Simulation summary

* MnRu6Si5 (P-3m1): r2SCAN meta-GGA ρ 8.87 g/cm³, energy relative to the most stable decomposition products 0 meV/atom, cohesive energy 6.00 eV per atom, total density of states (TDOS) at EF 0.22 per eV per atom
* rhombohedral Sb2TeSe2 (#160): HSE06 hybrid DFT computed band gap Eg 0.50 eV
* hexagonal Zr3Ti2Al3 (#193): r2SCAN meta-GGA ρ 4.86 g/cm³, energy relative to the most stable decomposition products 30 meV/atom, cohesive energy 5.06 eV per atom, total density of states (TDOS) at EF 0.97 per eV per atom
* MnPt5Sn (P4/mmm), neutral Mn vacancy, Mn-rich: r2SCAN meta-GGA formation enthalpy 3.04 eV
* TiFePt2 (P4/mmm): r2SCAN meta-GGA volume per atom 14.4 Å^3/atom
* tetragonal MgBeTe2 (#122), (102) face, slab: large: the study of adsorption in HSE06+D4 (starting from r²SCAN+rVV10's structures) energy of adsorption of H2O from the D4-corrected HSE06 hybrid functional -1.20 eV
* orthorhombic AgPtPS2 (#36): HSE06 hybrid DFT volume per atom 18.3 Å^3/atom
* rhombohedral Pb3(BO3)2 (#148): r²SCAN+rVV10 volume per atom 16.4 Å^3/atom
* hexagonal MnCu4In (#186), (21-30) face: r2SCAN meta-GGA surface energy per unit area 1.50 J m⁻²
* tetragonal ordered Ga0.75Al0.25P (#121): r²SCANh volume per atom 20.2 Å^3/atom
* tetragonal LiGa3As2Te2 (#115): r²SCAN+rVV10 enthalpy of formation -0.55 eV per atom
* monoclinic Ca2AgZn3 (#8), (20-1) face: r2SCAN meta-GGA surface energy per unit area 0.69 J m⁻²
* Ba3Zr2O7 (I4/mmm): a calculation of effective masses (r²SCAN on HSE06's structure, without spin-orbit coupling) lightest principal electron mass 0.38 m_0, electron density-of-states effective mass 1.12 m_0, energy of the next band above the CBM at the same k-point, relative to the CBM 0.17 eV, smallest vertical gap to the next band up among states near the conduction band edge 0.12 eV, energy separation between the CBM and the opposite-spin conduction band edge 0.00 eV, mean hole effective mass mh* 3.73 m_0
* trigonal LiGdZn2Ge2 (#164), (01-11) face: r2SCAN meta-GGA workfunction 3.38 eV
* rhombohedral CaZrP2 (#166), (10-14) face: r2SCAN meta-GGA workfunction 4.17 eV
* antiperovskite Mn3InN (Pm-3m), neutral N vacancy: r²SCAN with the RPA's correction RPA-corrected E_f(V_N) 1.39 eV